Computed values

formula & space group & case & method & remark & maximum zone-center phonon frequency (no LO-TO splitting) [cm⁻¹] \\
\hline
InGaPAs & P3m1 & +1.6% biaxial strain in the (10-10) plane & PET-OMAD-S (machine-learned potential) & without LO-TO splitting & 339 \\